crystal; system; method; remark; Mo 3d5/2 core-level binding energy relative to EF (calibrated against one experimental peak) [eV]; XPS chemical shift of Mo 3d5/2 from the substrate component [eV]
pristine Mo(110); "surface Mo atom (bonded to 10 Mo, and to N and Si of the adsorbate; 0.1 Å above the adsorbate-free surface's top heavy atom) beside intact adsorbed SiH3(NiPr2), coverage 0.89 per nm²"; PBEsol ΔSCF on r²SCAN+rVV10 geometries; "its lab check passed, but had no case like this; at best metastable, as a reacted form is lower"; 227.83; -0.07